| Compound | Space group | Theory | Lattice constant a [Å] | Lattice constant c [Å] | Density [g/cm³] | Mean distance to the nearest neighbour [Å] |
|---|---|---|---|---|---|---|
| tetragonal Ge2 La2 N1 Sc2 | I4/mmm | r²SCAN | 4.401 | 16.01 | 5.644 | 2.555 |